First-principles data

the aqueous cleavage of the Si-C bond of SiF3-CH3 (a cluster model of a low-k organosilicate) by acid hydrolysis with H3O⁺, 3 further explicit waters, etchant at 1 mol/L, associative path / PBE0-D3(BJ)/SMD//B3LYP-D4 (remark: this method missed its lab check; in ωB97M-V/SMD it lies below a neighboring minimum, so is no barrier from that side; probably too high, as the hydronium must stay beside the bond) / Gibbs free energy of TS3 (Si-O bond cleavage) relative to the separated reactants at 25 °C 103.3 kJ/mol
EtSH adsorbed on chlorinated monoclinic HfO2(-111), with 2.3 terminal Cl and 6.9 bridging Cl per nm², coverage 0.76 per nm², intact / HSE06-D3//r²SCAN+rVV10 (remark: not checked against measurements) / adsorption energy, defined as E(adsorbate/surface) − E(surface) − E(free adsorbate) -0.52 eV
low-density a-InGaZnO4 (ρ = 5.53 g/cm³), Zn atom (bonded to 4 O; 3.32 Å from the defect) at an O vacancy holding one H (charge -1; as H on metal; the missing O was bonded to 1 In, 1 Ga and 2 Zn; nearest metals Zn at 1.9 Å, Ga at 1.9 Å, In at 2.3 Å, Zn at 2.4 Å and Ga at 3.5 Å) / LAK on r²SCAN geometries (remark: such values missed their lab check; a learned potential made the glass; it may ionize in a larger cell; metals trap two of the electrons, and in HSE06 such forms are almost never as stable as charge +1; the sign means little, as η is near 1) / ⁶⁷Zn quadrupolar coupling constant C_Q 29.6 MHz
amorphous In-Ga-Zn oxide (In:Ga:Zn = 5:1:3), O atom (neighbours Zn at 1.94 Å (which has 4 O), In at 2.16 Å (6 O), In at 2.17 Å (6 O), In at 2.23 Å (6 O)), defect-free, quenched sample 4 / HSE06 ΔSCF on r²SCAN geometries (remark: not checked against measurements; a learned potential made the glass) / O 1s binding energy relative to the average for oxygen in the defect-free film 0.05 eV
amorphous Ga2O3, O atom (bonded to 3 Ga; 3.94 Å from the defect) at interstitial H (charge -1; as a hydroxyl; nearest metals Ga at 2.4 Å, Ga at 2.7 Å, Ga at 3.6 Å, Ga at 3.7 Å and Ga at 3.7 Å) / r²SCAN (remark: such values missed their lab check; a learned potential made the glass; metals trap two of the electrons, and in HSE06 such forms are almost never as stable as charge +1) / ¹⁷O quadrupolar coupling constant C_Q 5.71 MHz / EFG tensor asymmetry 0.44
gas-phase dissociative ionization e⁻ + InCl2(NEtMe) → InCl2⁺ + NEtMe + 2 e⁻ / PBE0-D3(BJ)//ωB97X-D3(BJ) (remark: not checked against measurements) / thermodynamic threshold (T = 0 K) 10.34 eV
a 4-atom Au cluster on a free monolayer of MoS2, with one top S in 16 missing, lowest form found, unreacted with the surface / HSE06+D3(BJ)//r²SCAN+rVV10 (remark: the same calculation in r2SCAN+rVV10 missed its lab check) / E_bind per atom, free-atom reference (positive = stable) 2.58 eV
B1-phase Ga0.75Sc0.25N with La occupying 2.08% of cation sites, stress-free, one quasi-random Ga35Sc12LaN48 cell / r²SCAN+rVV10 / effective CN of Ga 5.8 / mean interatomic distance from Ga to its bonded neighbors 2.127 Å / effective CN of Sc 5.9 / mean interatomic distance from Sc to its bonded neighbors 2.198 Å / effective CN of La 5.9 / mean interatomic distance from La to its bonded neighbors 2.356 Å
polar orthorhombic HfO2 (space group 29) with cation-site Sr at 3.12% and compensating O vacancies on 1.56% of the O sublattice, (111) film at 0% biaxial strain, one quasi-random Hf31SrO63 cell, uniform polarization reversal through the tetragonal structure / HSE06 on r²SCAN+rVV10 geometries (remark: the tetragonal structure is distorted) / computed Eg (at the transition state) 5.9 eV
cubic SrTiO3 [Pm-3m], Co on Ti's site / DD-RSH-CAM / r_min(Co–O), charge state q = +3 1.73 Å / Co off-site displacement, q = +3 0.30 Å / r_min(Co–O), charge state q = +2 1.89 Å / Co off-site displacement, q = +2 0.08 Å / r_min(Co–O), charge state q = +1 1.90 Å / Co off-site displacement, q = +1 0.11 Å
α-quartz silicon dioxide [P3221], vanadium-for-Si substitution, charge -1, spin 1, about C2 symmetry, nucleus: O with 2 Si at 1.61 to 1.63 Å, 4.04 Å from the atom with the most spin, mean of 2 alike / HSE / ¹⁷O isotropic hyperfine coupling constant -0.37 MHz / anisotropic ¹⁷O hyperfine coupling constant b (A∥ = a + 2b) -0.21 MHz / e²qQ/h for ¹⁷O -5.18 MHz / asymmetry parameter of the electric-field-gradient (EFG) tensor 0.27 / Voronoi spin population of the atom 0.001 electrons
clean C54-TiSi2(001), surface Ti atom (bonded to 2 H and 8 Si; level with the adsorbate-free surface's top heavy atom) beside intact adsorbed H2, coverage 0.64 per nm² / RPBE ΔSCF on r²SCAN+rVV10 geometries (remark: its lab check passed, but had no case like this; the thin slab distorts; the surface is metastable, as it has a lower form) / Ti 2p3/2 binding energy shift relative to the substrate peak 0.35 eV
interstitial O at the metastable form of the coincidence interface of Al3Sc(111) with N-terminated wurtzite AlN(000-1), one solute atom per 1.16 nm², matched at 4:13 surface cells, rotated by 13.9°, AlN strained by 3.2% and 3.2% / RPBE (remark: not checked against measurements; an idealized interface, with no sites tried inside the AlN; the clean interface may be only metastable) / energy of the solute at its most stable segregation site minus that at an interstitial site in bulk Al3Sc -1.89 eV
SiCl3N(CH3)2 adsorbed on Si-terminated Mo3Si(110) / r²SCAN+rVV10//rev-vdW-DF2 (remark: the same calculation in rev-vdW-DF2 missed its lab check; an adsorbed state has a lower form, perhaps behind a barrier) / energy of adsorption (negative = exothermic) -0.87 eV / formation energy referenced to gas-phase CH4, NH3, SiH4, HCl and H2 -1.87 eV
[In(CH4N2O)(H2O)5]3+ in water, octahedral, singlet, ligand bound by 1 carbonyl O; ligand, in any protonation state: urea / ωB97M-V/SMD//B3LYP-D4 with no outer waters / energy of the highest occupied molecular orbital -10.643 eV / LUMO eigenvalue (state may have diffuse character) -0.174 eV / continuum solvation free energy ΔG_solv -1834.5 kJ/mol / μ about the COM 9.44 D
Al atom inserted into amorphous SnO2, charge +3, Fermi level at mid-gap, mean over cells' lowest sites / HSE06 on r²SCAN geometries (remark: not checked against measurements; a learned potential made the glass) / solution energy with a gas-phase Al atom as reference -12.26 eV
Σ5 (430)/(100)[001] asymmetric tilt grain boundary in fluorite NiSi2 / r²SCAN / distance from the centre of the largest interstitial void to the nearest atomic nucleus 2.45 Å
CuAu-I ordered InGaAs2 [P-4m2], As on In's site, net spin 0 μB at charge +2 and 1 μB at charge +1 / DD-r²SCAN + one-dimensional multiphonon theory with HSE06 coupling (remark: depends on where the coupling is taken; such values missed their lab check badly, and real capture can be far faster) / hole capture cross-section σp at 300 K via direct multiphonon emission, defect charge q = +1 before capture 1.2e-17 cm²
beta-Si3N4 [P63/m], Se on N's site, on the N site with 3 Si neighbours at a mean 1.73 Å, net spin 0 μB at charge +1 and 1 μB at charge 0, in a metastable form at charge +1 / HISS + one-dimensional multiphonon theory with HSE06 coupling (remark: one charge is never the lowest (negative U); one vibration describes it poorly; such values missed their lab check badly, and real capture can be far faster) / hole capture cross-section σp at 300 K via direct multiphonon emission, defect charge q = 0 before capture 7.5e-22 cm²
cubic molybdenum(211) [Im-3m], unreconstructed / LDA on rescaled PBEsol geometries (remark: not checked against measurements) / surface energy γ 3.4 J/m2 [measured: Mo (bcc, Im-3m): mean surface energy = 2.2 J/m²]
hexagonal gallium(III) nitride, N_i–N_i center, charge +2, Cs symmetry, local vibrational mode: the highest of 8 found about its light atoms, shared by the defect's N and N / r²SCAN (remark: the defect has a further local mode, which wasn't calculated) / modal KE fraction on the other defect N 0.57 / proportion of the vibrational mode's kinetic energy carried by one atom of the defect's nitrogen pair 0.38 / fractional contribution to the kinetic energy of the mode from one nitrogen atom located 1.34 Å from the defect nitrogen 0.05 / inclination to the c axis of the motion of the other atom of the defect's nitrogen pair 18 degrees
orthorhombic ScNiGe [Pnma], r2SCAN structure, axes b < a < c / r²SCAN + Boltzmann transport with a constant relaxation time (remark: this method missed its lab check on Hall coefficients for a constant mean free path; so anisotropic that a polycrystal's value can lie far from the mean) / weak-field ordinary Hall coefficient at 295 K with the magnetic field along the a axis 6.11 ×10⁻¹⁰ m³/C / ordinary Hall effect (OHE) coefficient in a weak b-axis magnetic field at 295 K (negative for electrons) 1.57 ×10⁻¹⁰ m³/C / normal Hall coefficient at 295 K in a weak magnetic field parallel to c (negative for n-type conduction) 2.20 ×10⁻¹⁰ m³/C / direction-averaged ordinary low-field Hall coefficient RH at 295 K (negative for electrons) 3.29 ×10⁻¹⁰ m³/C
gaseous CF3SF5, name: trifluoromethylsulfur pentafluoride / PBE0-D3(BJ)//ωB97X-D3(BJ) (remark: this method's mean absolute error is over its lab check's limit) / adiabatic electron affinity (AEA) 1.48 eV
gas-phase reaction In(iPr)3 → InH(iPr)2 + propene / transition-state theory on CCSD(T)//PBE0-D3(BJ) (remark: not checked against measurements) / log10 k_uni (s⁻¹) in the high-pressure limit at 200 °C -3.6 / log10 k_uni (s⁻¹) in the high-pressure limit at 300 °C -0.8 / log10 k_uni (s⁻¹) in the high-pressure limit at 400 °C 1.2
orthorhombic tritantalum pentanitride, Al_i center, with the pure elements as reservoirs / rev-vdW-DF2 with HSE06 band edges (remark: a lower state may be missing; not checked against measurements) / ΔHf (EF = E_VBM + Eg/2) -1.66 eV / most stable charge state with the Fermi level at midgap 3 e
wurtzite aluminium nitride [P63mc], C_Al center, charge -2, spin 1/2, about Cs symmetry, nucleus: Al with 4 N at 1.83 to 1.91 Å, 4.39 Å from the atom with the most spin / HSE (remark: this charge is never the stable one) / e²qQ/h of ²⁷Al 3.43 MHz / asymmetry parameter of the electric-field-gradient (EFG) tensor 0.59 / Voronoi spin population of the atom 0.003 electrons / l = 0 projected spin population in the atom's PAW sphere 0.001 electrons / p-projected spin magnetization within the atom's PAW sphere 0.001 electrons
Sn on In's site near the interface of amorphous HfO2 on amorphous In2O3, 0.3 Å into the amorphous In2O3 from interface 1 / HISS (remark: one site in one model; shallow levels aren't counted) / q for E_VBM ≤ EF ≤ E_CBM in a-In2O3 1 e
OH-terminated amorphous Al2O3 (7.2 OH nm⁻²), Hf atom (bonded to 10 C and 2 Cl, and to O of the surface) of intact adsorbed HfCp2Cl2, coverage 0.90 per nm² / PBEsol ΔSCF on r²SCAN+rVV10 geometries (remark: its lab check passed, but had no case like this; one small patch, and a learned potential made the glass; the surface is metastable, as it has a lower form; its calibration, in a metal, may not carry over; less sure for a transition metal in a compound) / Hf 4f7/2 core-level binding energy (CLBE, from the surface's pre-adsorption vacuum level, aligned to one measured peak) 21.34 eV
gaseous GaMe2(OSiH3), name: dimethyl(siloxo)gallium / B2GP-PLYP-D3(BJ)//ωB97X-D3(BJ) (remark: not checked against measurements) / IP_vert 9.91 eV / adiabatic ionization energy 9.08 eV / adiabatic electron affinity (AEA) 0.22 eV / first VDE of the corresponding monoanion 1.27 eV
clean TiN(100), reaction MoF6 → MoF5* + F* at a full inhibitor layer of aniline (bound by aniline → C6H6N* + ½ H2; 4.5 per nm²), 1.78 nm² cell, gas at 10 Pa / transition-state theory on optB88-vdW//r²SCAN+rVV10 (remark: not checked against measurements; from a constrained structure, not a true saddle; the adsorbed precursor is ionized, so this holds only at about one per cell; the rate leaves out the wait in a deeper state, so may be far too fast; the top may be a constrained point on the way into the layer; with estimated vibrations) / log10(r_net / s⁻¹) per site at 250 °C, competing reactions neglected -4.6 / log10(r_net / s⁻¹) per site at 400 °C, competing reactions neglected -3.4 / log10(r_net / s⁻¹) per site at 550 °C, competing reactions neglected -2.8
hexagonal ruthenium metal [P63/mmc], Al_Ru-H_i pair, 96-site supercell, 3.54 Å apart, sharing 2 host neighbours, H beside 6 Ru / PBEsol on rescaled r²SCAN geometries (remark: not checked against measurements) / binding energy of the complex (positive if association is favoured) 0.018 eV
interstitial O in amorphous In-Ga-Zn oxide (In:Ga:Zn = 2:1:3), at a site where it rests at charge 0 as a peroxide ion, with O bonded to Zn at 2.14 Å, In at 2.27 Å, In at 2.34 Å, and O bonded to Zn at 2.06 Å, Zn at 2.07 Å, Ga at 2.23 Å, Fermi level at the conduction band minimum, against ½O2 / HSE (remark: a learned potential made the glass; not checked against measurements, and a related check on crystals missed; one site in one model) / defect formation energy, q = 0 0.03 eV